Calculated properties

formula	symmetry	system	theory	remark	rigid ΔW_sep per Si atom (doped minus pure crystal) [eV]	ideal cleavage strength (rigid separation) [GPa]	peak traction change Δσ_max/σ_max,0 relative to the pure crystal [%]
Rh (rhodium metal)	Fm-3m	(111) cleavage through a layer of substitutional Si on Rh sites, silicon sheet concentration 4.0/nm², equivalent to 1 in every 4 primitive planar cells, neutral supercell, split at an interlayer distance of 2.19 Å	DFT-r2SCAN	not checked against measurements	-0.37	33.2	-3.7